harmonic transition-state theory on rev-vdW-DF2 run on H2* → 2 H* on CH2CHCHCH2-precovered Mo(110) (1.8 CH2CHCHCH2/nm²), 1.12 nm² cell (remark: this method missed its lab check on clean surfaces' barriers; the layer has a lower arrangement that the search missed) finished: log10 kf(200 °C) in s⁻¹ = 11.9, log10 kf(300 °C) in s⁻¹ = 12.1, log10 kf(400 °C) in s⁻¹ = 12.3, log10(k_rev/s⁻¹) at 300 °C, per site at unit coverages = 2.5, base-10 logarithm of the reaction probability per incident gas molecule at 300 °C, if not blocked by the layer = 0.0
harmonic transition-state theory on rev-vdW-DF2 run on dissociation of adsorbed HCHO into adsorbed CH2 and O on Rh(100) (remark: this method missed its lab check on barriers) finished: log10 kf(200 °C) in s⁻¹ = 2.8, log10 kf(300 °C) in s⁻¹ = 4.7, log10 kf(400 °C) in s⁻¹ = 6.0, log10(k_rev/s⁻¹) at 300 °C, per site at unit coverages = 2.8, log₁₀ of the surface reaction probability per collision from the gas phase at 300 °C = -0.1
harmonic transition-state theory on rev-vdW-DF2 run on cleavage of the ring–SiH bond in cyclo[C(CH3)(SiH)CHCHCHCH]*, giving (MeCp)* and SiH*, on the (021) face of ZrSi2 terminated by Si (axes c < a < b) (remark: this method missed its lab check on barriers) finished: log10 kf(200 °C) in s⁻¹ = 11.0, log10 kf(300 °C) in s⁻¹ = 11.6, log10 kf(400 °C) in s⁻¹ = 12.0, log10(k_rev/s⁻¹) at 300 °C, per site at unit coverages = 4.3
harmonic transition-state theory on RPBE//rev-vdW-DF2 run on the reaction BHF* → BF* + H* on Ir(100) (remark: the saddle is mainly another motion than the bond's breaking) finished: log10 kf(200 °C) in s⁻¹ = 12.2, log10 kf(300 °C) in s⁻¹ = 12.2, log10 kf(400 °C) in s⁻¹ = 12.2, log10(k_rev/s⁻¹) at 300 °C, per site at unit coverages = -2.0